triclinic ordered Si0.5Ge0.5O2 (space group P1, triclinic) by SevenNet-l3i5+D3(BJ) (machine-learned potential) => energy relative to the P21 ordering -16.93 meV atom⁻¹
monoclinic Ge1 N2 O1 Si1 (space group Cc, monoclinic), Cc chemical order, 43% hetero-pairs by SevenNet-0+D3(BJ) (machine-learned potential) => energy relative to the P21 ordering 5.109 meV atom⁻¹